Computed values

With harmonic transition-state theory on rev-vdW-DF2, we obtain for the reaction H2O2* → OOH* + H* on Rh(111) precovered with 1.9 (MeCp) per nm² (1.57 nm² cell) (remark: this method missed its lab check on clean surfaces' barriers) a log10 k_fwd (s⁻¹) at 200 °C of 9.3, a log10 k_fwd (s⁻¹) at 300 °C of 9.9 and a log10 k_fwd (s⁻¹) at 400 °C of 10.4.